DFT results

Task: estimate the rVV10 result for a neutral Se vacancy (site 3 of 4) in Hf3TaSe8 (space group P-3m1) (36-atom cell, from the pure elements).
Answer: formation energy 3.50 eV

Q: What does r²SCAN give for the (010) surface plane of BaMg2S3 (space group Immm) (slab thickness = 5.2 Å)?
A: The electron affinity is 2.28 eV.